We ran PBEsol on a (111) slab of auricupride (AuCu₃) (d_slab = 4.3 Å) and found that its mean NN distance is 2.561 Å, its distance between the top and bottom atomic planes of the slab is 2.328 Å and its separation of the closest pair of atoms is 2.539 Å. When an In-for-Ge substitution (site 1 of 3) in hexagonal Ge₃Si (P-6m2) (1 out of 24) is calculated with PBEsol, the substitution energy E_sub is 0.79 eV. We ran LDA on the (001) surface of K (Im-3m) (7.8 Å film) (remark: doubtful: it includes the strain energy of another functional's geometry) and found that its surface formation energy is 0.14 J m⁻². Experiment gives K (bcc, Im-3m) a mean surface energy of 0.149 J/m². When the tetragonal CuZnAl₄(100) surface (I422) (d_slab = 9.1 Å) is calculated with PBE+D3(BJ), the near-Fermi-level density of states (DOS, window half-width ≈ 0.2 eV) is 0.391 states/eV per atom.